Calculated properties

| Compound | Symmetry | System | Functional | Remark | Result |
|---|---|---|---|---|---|
| one He atom on free-standing graphene with a six-atom hole (one ring) whose 6 rim atoms each carry one H | - | at the transition state for passing through | r2SCAN+rVV10 | - | distance along the surface normal from the sheet mid-plane 0.00 Å; in-plane distance from the defect centre 0.00 Å; q$_{Bader}$(He) -0.02 e; nearest-neighbour He(guest)–H(sheet) separation 1.84 Å; pore expansion (mean in-plane displacement of the nearest atoms away from the guest) 0.02 Å; largest sheet-atom displacement 0.46 Å |
| wurtzite GaN | P63mc | Co on Ga's site, charge -1, spin 3/2, about C3v symmetry, nucleus: Ga with 4 N at 1.91 to 1.97 Å, 3.17 Å from the atom with the most spin, mean of 3 alike | DFT-HSE06 | the isotropic part lacks core polarization | ⁶⁹Ga A-tensor eigenvalue of least magnitude 2.17 MHz; intermediate-magnitude principal value of the ⁶⁹Ga hyperfine tensor 3.09 MHz; principal value of A(⁶⁹Ga) with the greatest magnitude 4.49 MHz |
| pyrrole adsorbed on β-Si3N4(0001) with 6.0 F and 6.0 NH per nm² | - | 0.67 intact molecules per nm² | r2SCAN+rVV10 | - | total Bader charge summed over the adsorbate atoms, net of nuclear charge 0.05 e; adsorption-induced vacuum level shift -0.23 eV |
| O-covered Mo(110) (0.50 ML, threefold sites, 2×1) | - | Si atom (in SiH3; bonded to 3 H, and to O of the surface) of reacted SiH4 (split into SiH3 (on O) and H (on Mo)), coverage 0.89 × 10¹⁴ cm⁻² | r2SCAN+rVV10 | other products may be lower | Si–H bond length 1.48 Å; length of the Si-O bond to the substrate 1.68 Å; z − z(top heavy atom of the adsorbate-free surface) 1.9 Å |
| a-SiO$_{2}$ slab with 4.1 surface OH per nm² | - | reaction O-H* + Si(nPr)(OMe)3 → O-Si(nPr)(OMe)2* + MeOH (Si(nPr)(OMe)3 = trimethoxy(propyl)silane), surface cell area 1.45 nm², p = 10 Pa | transition-state theory on ωB97M-V//r2SCAN+rVV10 | r2SCAN+rVV10 missed its lab check on sticking probabilities; one patch of a glass that a learned potential made; the slab has a lower form | log10(net TOF / s⁻¹) at 150 °C, without competing reactions -5.0; log10(net TOF / s⁻¹) at 250 °C, without competing reactions -4.6; log10(net TOF / s⁻¹) at 350 °C, without competing reactions -4.6; log10(net TOF / s⁻¹) at 450 °C, without competing reactions -4.6 |
| Pca2_1 HfO$_{2}$ (001) slab in vacuum (6 cation layers) | - | polar axis c, 1×2 cell, with 2 × (OH⁻ added on the positive face and H⁺ added on the negative face), doped with 1 Nb for Hf and 1 N for O per 52 Å² cell, dopants in the outermost cation layer at the polarization's positive face | one-shot HSE06 on r2SCAN+rVV10 orbitals and geometries | the same calculation in r2SCAN+rVV10 missed its lab check; includes a lasting rearrangement of the host | segregation energy from the film's middle (negative if favorable) -1.226 eV per Nb |
| Ge | Fd-3m | in tension along [100], other stresses relaxed | DFT-r2SCAN | - | min. phonon freq. (22.5% tensile strain, small-supercell q-points, excl. Γ acoustic modes, imaginary if < 0) 1.73 THz |
| tetragonal (P42/nmc) Hf$_{0.5}$Zr$_{0.5}$O$_{2}$:Sc with Sc at a cation-site fraction of 6.25% and compensating V_O at an O-site fraction of 1.56% | - | film constrained in plane to the (001) net of the polar phase, biaxially strained by 0%, own lowest-energy orientation, alloy modeled by one Hf$_{15}$Zr$_{15}$Sc$_{2}$O$_{63}$ SQS | DFT-r2SCAN | the same calculation in r2SCAN+rVV10 missed its lab check; linear only in small fields; functionals disagree widely | average low-frequency dielectric constant at constant strain 100.5; static ε^S$_{33}$ in the film frame, with the fourfold axis in the film plane 181.2; lowest eigenvalue of the clamped static dielectric tensor 18.8; median principal value of the static relative permittivity tensor, constant strain 90.0; largest principal static dielectric constant at fixed strain 192.7 |
| an O vacancy near the interface of orthorhombic Hf0.5Zr0.5O2(100) on amorphous Al2O3 | - | 0.7 Å into the amorphous Al2O3 from interface 1, total charge +2, reaction: H in the O vacancy + H on a nearby anion → the vacancy + H2 | DFT-HSE06 | one path at one site in one model; the reactants have a lower arrangement; not checked against measurements | E$_{a}$ (forward) 0.60 eV; energy change of the reaction (products minus reactants) 0.39 eV |
| vdW heterobilayer (top layer PtSe$_{2}$, bottom layer SnS$_{2}$, 0° twist, AbC AbC stacking) | - | site order bottom to top, uppercase = anion, coherently strained layers | HSE06 on r2SCAN+rVV10 geometries | not checked against measurements | E$_{VBM}$(Γ) − E$_{vac}$ (top side) -6.067 eV; wavefunction weight on layer 1 from the bottom at the valence band edge E$_{v}$ 0.00 %; wavefunction weight on layer 2 from the bottom at the valence band edge E$_{v}$ 100 %; conduction band edge at M with respect to the vacuum level above the slab -5.052 eV; fraction of the CBM probability density in layer 1 from the bottom 96 %; fraction of the CBM probability density in layer 2 from the bottom 4 % |
| Ru(0001) bearing 4.0 terrace F per nm² | - | etch step *RuF + *F → RuF2(g) (the Ru is an adatom, and takes F from the terrace), 1.01 nm^2 surface supercell | rev-vdW-DF2//r2SCAN+rVV10 | not checked against measurements | E$_{a}$ 0.52 eV; E$_{TS}$ − E$_{products}$(ads) 0.18 eV |
| the reaction Rh(C2H4)2(acac)(g) + 3 Zn(C2H5)2(g) → Rh(s) + 3 Zn(g) + 19/2 C2H4(g) + 2 CO(g) + 7/2 H2(g) | - | acac: acetylacetonate | optB88-vdW//rev-vdW-DF2 | this method missed its lab check, putting depositions too far uphill | ZPE-uncorrected reaction energy (electronic energies only) 9.46 eV; Gibbs reaction energy at 200 °C, all gases at 1 bar each -0.89 eV; Gibbs reaction energy at 300 °C, all gases at 1 bar each -2.78 eV; Gibbs reaction energy at 400 °C, all gases at 1 bar each -4.64 eV |
| gaseous BFCl | - | name: chlorofluoroboron | B2GP-PLYP-D3(BJ)//ωB97X-D3(BJ) | - | adiabatic IE 7.84 eV |
| O vacancy near the amorphous SiO$_{2}$/amorphous InGaZnO$_{4}$ interface | - | 0.8 Å into the amorphous InGaZnO4 from interface 1, total charge +1, reaction: H in the O vacancy → the vacancy + H on a nearby anion | r2SCAN + transition-state theory with a kT/h prefactor | one path at one site in one model; not checked against measurements | log10 of the forward rate constant (s⁻¹) from the ZPE-corrected barrier at 125 °C -12.5; log10 of the forward rate constant (s⁻¹) from the ZPE-corrected barrier at 400 °C -1.9 |
| Ru2 supported on Si(100)-2×1 saturated with NH$_{2}$ and H (one of each per dimer, all NH$_{2}$ on the same side of the row) | - | putative ground state, reactive adsorption included | DFT-PBEsol | the same calculation in r2SCAN+rVV10 missed its lab check; may include a change of the surface itself; an atom lies within the surface; it reacts with the surface, and a lower structure may well be missing | cluster binding energy per atom vs. separated adatoms on the surface (positive = bound) -0.04 eV |
| amorphous SiOₓ with x = 1.5 (modelled as Si44O66) | - | one H2 molecule | r2SCAN+rVV10 | not checked against measurements; the glass is a bond-switching model | activation energy for permeation, from the gas phase to the top of the easiest path through the glass (median of 5 cells) 0.30 eV; activation energy for permeation with ZPE correction (peak of the most favourable route through the glass, measured from the free gas, median across 5 cells) 0.41 eV; median diffusion activation energy E$_{D}$ (5 cells, maximum along the most favourable pathway through the glass, measured from the most stable site) 0.44 eV; migration energy E$_{m}$ including zero-point energy (highest point of the easiest path across the glass, relative to the most stable site, 5-cell median) 0.49 eV |
| calcium-doped ZrO$_{2}$ in the polar Pca2_1 phase, Ca on 3.12% of cation sites with compensating V_O on 1.56% of O sites | - | uniform cation-plane-crossing switching path through Pbcm (oxygen crosses), (001) film, ε$_{biax}$ = +3%, one quasirandom Zr$_{31}$CaO$_{63}$ cell | HSE06 on r2SCAN+rVV10 geometries | not checked against measurements | polarization switching barrier 188.6 meV per formula unit |
| the reaction AlH2(N(CH3)2)* → AlH(N(CH3)2)* + H* on Al-terminated Al3Ta(110) | - | - | harmonic transition-state theory on rev-vdW-DF2 | this method missed its lab check on barriers | log10(k$_{1}$/s⁻¹), forward step, T = 200 °C 6.9; log10(k$_{1}$/s⁻¹), forward step, T = 300 °C 8.2; log10(k$_{1}$/s⁻¹), forward step, T = 400 °C 9.1; log10 of the probability of reaction per surface impingement from the gas at 300 °C 0.0 |
| MFM capacitor at V = 0 (film: Pca21 Hf$_{0.5}$Zr$_{0.5}$O$_{2}$ (111), both electrodes: Ru (0001)) | - | 6 cation planes thick, ordered alloy, hcp Ru strained to fit the film, abrupt single-domain model, polarization counted from cubic fluorite, polarized from bottom to top, with one O vacancy just above cation plane 5 from the bottom (by its place in the cubic fluorite), on a site that is threefold in the bulk, one per 45 Å², neutral cell | r2SCAN+rVV10 | not checked against measurements | uncorrected E$_{form}$ per vacancy with μ set by O$_{2}$ at 0 K 5.63 eV; number of electrons donated by the defect to the bottom electrode's own atoms (Bader analysis) 0.12; number of electrons donated by the defect to the top electrode's own atoms (Bader analysis) 0.52 |
| gaseous BMe2(NMe2) | - | name: (dimethylamino)dimethylborane | ωB97M-V//ωB97X-D3(BJ) | not checked against measurements | adiabatic IE 8.38 eV |
| β-Ga$_{2}$O$_{3}$ | C2/m | Ga self-interstitial (Ga$_{i}$), charge +2, spin 1/2, about Cs symmetry, nucleus: O with 4 Ga at 1.90 to 2.17 Å, 2.93 Å from the atom with the most spin | DFT-HSE06 | this charge is never the stable one | l = 1 component of the spin population in the atom's PAW sphere 0.047 electrons |
| amorphous In-Ga-Zn-O (In:Ga:Zn = 2:2:1) | - | O atom (bonded to 1 In, 1 Ga and 1 Zn; 2.91 Å from the defect) at interstitial H (charge +1; as a hydroxyl; nearest metals Ga at 2.2 Å, Ga at 2.5 Å, Ga at 2.7 Å, In at 2.8 Å and Ga at 3.3 Å) | DFT-r2SCAN | such values missed their lab check; a learned potential made the glass | C_Q (e²qQ/h) of ¹⁷O 4.99 MHz; EFG asymmetry parameter η 0.26 |
| Si on the Al site at the Σ3 (112)[1$\bar{1}$0] symmetric tilt grain boundary of CsCl-type RuAl | - | solute coverage 4.59 atoms/nm² | PBEsol + Landauer transport | the same calculation in r2SCAN missed its lab check on pure metals' clean boundaries; the solute hardly binds there; the solute's site lies off the boundary plane; may not be converged | impurity-induced excess boundary resistance (resistance × area) 0.076 fΩ m²; specific resistance 0.698 fΩ m²; mean probability of electron backscattering at the interface 48.8 %; conductance per area from the Landauer formula 0.6998 ×10¹⁵ S/m² |
| reaction of HF with Si(OH)$_{3}$(OBF$_{2}$) in water to give BF$_{3}$ and Si(OH)$_{4}$ | - | purely implicit solvation in pure water, undissociated molecules at 1 M | ωB97M-V/SMD//B3LYP-D4 | ωB97M-V favors borates' fluorination far too much, to judge by measurements; the continuum hydrates HF too weakly | Δ$_{r}$G(25 °C) -12.2 kJ mol⁻¹; reaction electronic energy -4.2 kJ mol⁻¹ |
| amorphous phase of La$_{2}$O$_{3}$ | - | reaction La-O + HF → La-F + H-O of one molecule with one La-O bond, at one 2.39 Å bond picked as typical, with the attacked La bonded to 6 O, and the leaving O to 4 La at angles of 91°, 99° and 159° to the bond, in the product | r2SCAN+rVV10 | a learned potential made the glass; other bonds change too; the molecule falls apart with no barrier; the attacked bond doesn't fully break | net Bader charge of the lanthanum atom under attack 2.10 e; partial charge (Bader) on the leaving O -1.39 e; Bader effective charge of the F atom originating from the molecule -0.84 e; net Bader charge on the transferring H 0.62 e |
| cubic Ag | Fm$\bar{3}$m | freestanding [111]-oriented nanowire, 0.56 nm in diameter,, 10-atom repeat unit | RPBE on rescaled r2SCAN geometries | partly reconstructed from the ideal cut | g(E$_{F}$), electronic density of states per atom at the Fermi level 0.268 states/(eV atom) |
| argon–rubidium neutral-atom pair in isolation | - | lowest state found, classical two-body scattering using the repulsive portion of V(R), COM collision energy | scalar-relativistic ωB97M-V | not checked against measurements | momentum transfer cross-section σ$_{mt}$ at a collision energy of 100 eV 4.56 Å²; momentum transfer cross-section σ$_{mt}$ at a collision energy of 300 eV 2.55 Å²; momentum transfer cross-section σ$_{mt}$ at a collision energy of 1000 eV 1.20 Å²; momentum transfer cross-section σ$_{mt}$ at a collision energy of 3000 eV 0.571 Å² |
| WOI$_{4}$* on Si-terminated t-WSi$_{2}$(112) | - | - | rev-vdW-DF2 | this method missed its lab check on binding energies; the surface itself rearranges; some starts fell apart, so it may be short-lived | Gibbs adsorption energy within the harmonic approximation at 200 °C and 10 Pa -2.20 eV; Gibbs adsorption energy within the harmonic approximation at 300 °C and 10 Pa -1.91 eV; Gibbs adsorption energy within the harmonic approximation at 400 °C and 10 Pa -1.62 eV |
| a single Cu adatom at an A step (with a square microfacet) of Cu(111) | - | - | transition-state theory on r2SCAN+rVV10 | this method missed its lab check on barriers; the prefactor is assumed, and may be tenfold off | exchange-mediated step-descent rate per path, 25 °C 100000 s⁻¹; exchange-mediated step-descent rate per path, 100 °C 3e+06 s⁻¹; exchange-mediated step-descent rate per path, 250 °C 1.4e+08 s⁻¹; exchange-mediated step-descent rate per path, 400 °C 1.2e+09 s⁻¹ |
| CuCl2(001) | - | reaction Cu* + 2 Cl* + THF(g) → Cu vacancy + CuCl2(THF)(g) at a top Cu atom (originally bonded to 4 Cl), 1.67 nm² cell | rev-vdW-DF2//r2SCAN+rVV10 | not checked against measurements; a lower magnetic state may exist; its electronic state is in doubt | overall reaction energy, normalised to the number of atoms removed 2.11 eV |
| aqueous cleavage of the Ga-N bond of [Ga(OH)3-NH2]⁻ (a cluster model of GaN in an alkali) by water | - | 3 extra explicit H2O, pure water, hydrolysis reaction | ωB97M-V/SMD//B3LYP-D4 | this method missed its lab check; includes the metal's uptake of water; the metal may hold too few waters | G$_{rel}$ of the reactant complex (RC) at 25 °C, with the infinitely separated reactants set to zero -33.1 kJ mol⁻¹; ΔG$_{TS}$ relative to the free reactants for Ga–N bond scission at 25 °C -28.1 kJ mol⁻¹; Gibbs free energy of the product complex relative to the separated reactants at 25 °C -39.5 kJ mol⁻¹ |
| barium-doped HfO$_{2}$ in the polar Pca2_1 phase, Ba on 3.12% of cation sites with compensating V_O on 1.56% of O sites | - | (001) film, equibiaxial strain -3%, one SQS realization, cell contents Hf$_{31}$BaO$_{63}$ | DFT-PBEsol | not checked against measurements | a-axis length 5.091 Å; unit-cell parameter b 4.870 Å; c 5.176 Å |